Calculated properties

formula & symmetry & case & functional & remark & result \\
\hline
amorphous SiO2 & - & one triplet O2 molecule, at one cell's lowest site, centred 3.25 Å from the nearest atom of the undisturbed glass, closest contact O to O 3.23 Å & r²SCAN on r²SCAN+rVV10 geometries & not checked against measurements; a learned potential made the glass; the search can miss sites where the gas takes an electron or reacts & insertion energy (from the gas phase, negative when bound) -0.11 eV \\
AlTa$_{2}$C & P6$_{3}$/mmc & W on the Ta site & PBEsol on r²SCAN geometries & not checked against measurements & E$_{sol}$(W), μ_W = E$_{bulk}$(W), μ_Ta = E$_{bulk}$(Ta) 1.03 eV \\